First-principles data

Pb$_2$MgSnS$_4$ [P2/m, No. 10]
functional: HSE06 hybrid DFT
calculated band gap E$_g$: 0.19 eV

Zr$_3$Ge [Pm$\bar{3}$m, No. 221]
functional: DFT-LDA
remark: doubtful: it includes the strain energy of another functional's geometry
ΔE$_f$: -0.42 eV atom⁻¹

CuAuIn$_4$ [P4/mmm, No. 123]
functional: DFT (PBEsol)
ρ(300 K): 6.7 micro-ohm cm

CsP$_3$ [I4/mcm, No. 140]
functional: PBEsol+SOC
calculated band gap E$_g$: 1.42 eV

Sc$_2$AsTe [P6$_3$/mmc, No. 194], (0001) biaxial strain, ε$_∥$ = -3%, ε$_⊥$ = 0
functional: r2SCAN meta-GGA
remark: without LO-TO splitting
highest optical phonon frequency at Γ: 284 cm^-1

SrAgAl$_2$Si [Imm2, No. 44]
functional: SG4
average DOS within approximately ±0.4 eV of the Fermi level: 0.227 states/eV per atom

NbS [P$\bar{6}$m2, No. 187]
functional: OFR2
ΔE$_f$: -1.06 eV atom⁻¹

NbSbP2O10 [P4mm]
functional: DFT (PBEsol)
θ$_D$ from elastic constants: 613.9 K